Relaxed structures from a DFT study of the gas-phase protolysis W(NH2)2Br3 + NH3 → W(NH2)3Br2 + HBr

They can include metastable forms and fragments. Learned potentials proposed many of the starting structures.

A free molecule (3 Br, 4 H, 2 N and 1 W atoms, doublet), relaxed in ωB97X-D3(BJ):
10
pbc="F F F"
W -0.263 -0.447 0.124
Br -0.472 -0.605 -2.322
Br -1.449 -2.449 0.678
Br 0.272 0.268 2.416
N -1.234 1.209 -0.029
H -1.558 1.574 -0.914
H -1.299 1.879 0.725
N 1.639 -0.525 -0.16
H 2.053 -0.604 -1.079
H 2.311 -0.301 0.561

A free molecule (2 Br, 6 H, 3 N and 1 W atoms, doublet), relaxed in ωB97X-D3(BJ):
12
pbc="F F F"
W -0.008 -0.016 0.01
Br -2.073 1.316 -0.392
Br 2.405 -0.627 -0.042
N -0.725 -1.507 0.947
H -1.05 -2.351 0.494
H -0.824 -1.544 1.953
N 0.043 -0.245 -1.916
H 0.885 -0.51 -2.41
H -0.653 0.159 -2.53
N 0.537 1.45 1.159
H -0.037 2.271 1.302
H 1.501 1.603 1.424

The reactants' complex (3 Br, 7 H, 3 N and 1 W atoms, doublet), relaxed in ωB97X-D3(BJ):
14
pbc="F F F"
W -0.269 0.248 -0.047
Br -0.522 1.815 1.952
Br -1.507 -1.627 1.048
Br 1.711 1.468 -0.963
N -1.704 1.237 -0.82
H -2.094 1.046 -1.733
H -2.15 2.012 -0.349
N 0.047 -1.006 -1.471
H -0.386 -1.921 -1.522
H 0.721 -0.853 -2.214
N 1.356 -0.524 1.362
H 1.869 -1.309 0.969
H 2.007 0.231 1.555
H 0.921 -0.818 2.232
